Computed values

formula, space group, case, functional, remark, result
4H-CSi, -, Ga-P pair (GaSi–PSi), hybrid DFT (HSE06), -, "pairing energy (Fermi energy at the valence band edge, energy released on pairing) 0.29 eV; pairing energy (Fermi energy at mid-gap, energy released on pairing) 0.51 eV; pairing energy (Fermi energy at the conduction band edge, energy released on pairing) 0.51 eV; pairing energy (neutral defects, energy released on pairing) 3.43 eV"
α-Al₂O₃, "R3̄c, no. 167", Si-vacancy pair (SiAl–VAl), hybrid DFT (HSE06), Si_Al–v_Al can rearrange into a lower defect; v_Al can rearrange into a lower defect, "pairing energy (Fermi energy at mid-gap, energy released on pairing) 1.62 eV; pairing energy (neutral defects, energy released on pairing) 7.20 eV"
monoclinic HfO₂, -, Zr-F pair (Zr_Hf–Fᵢ), DFT (r2SCAN), Zr_Hf–F_i(+1) can rearrange into a lower defect; Zr_Hf–F_i can rearrange into a lower defect; F_i(+1) can rearrange into a lower defect; F_i can rearrange into a lower defect, "pairing energy (Zr_Hf⁰ + Fᵢ⁺¹ -> (Zr_Hf-Fᵢ)⁺¹, energy released on pairing) 0.04 eV"
monoclinic ordered Hf₀.₅Zr₀.₅O₂, "Pc, no. 7", "Ga-Sc pair (GaHf–ScHf), an ordered alloy", hybrid DFT (HSE06), -, "pairing energy (Fermi energy at mid-gap, energy released on pairing) -0.12 eV"
β-Ga₂O₃, -, Hf-Sn pair (HfGa–SnGa), PBE0, -, "pairing energy (Hf_Ga⁺¹ + Sn_Ga⁺¹ -> (Hf_Ga-Sn_Ga)⁺², energy released on pairing) -0.43 eV"
monoclinic indium gallium zinc oxide (InGaZnO₄), "P2/m, no. 10", "Sn-W pair (SnIn–WIn), an ordered alloy", DFT (r2SCAN), -, "pairing energy (Sn_In⁺¹ + W_In⁺² -> (Sn_In-W_In)⁺³, energy released on pairing) -0.72 eV; pairing energy (Sn_In⁺¹ + W_In⁺¹ -> (Sn_In-W_In)⁺², energy released on pairing) -0.35 eV"
hexagonal La₂O₃, -, Y-Y pair (YLa–YLa), hybrid DFT (HSE06), -, "pairing energy (Y_La⁰ + Y_La⁺¹ -> (Y_La-Y_La)⁺¹, energy released on pairing) 0.19 eV; pairing energy (Y_La⁰ + Y_La⁰ -> (Y_La-Y_La)⁰, energy released on pairing) 0.03 eV"
monoclinic O₂Zr, -, Nb-vacancy pair (NbZr–VZr), hybrid DFT (HSE06), the host may rearrange around Nb_Zr–v_Zr(+1); the host may rearrange around v_Zr(0); v_Zr can rearrange into a lower defect, "pairing energy (Fermi level at the host's own trapped hole's level, energy released on pairing) 0.21 eV"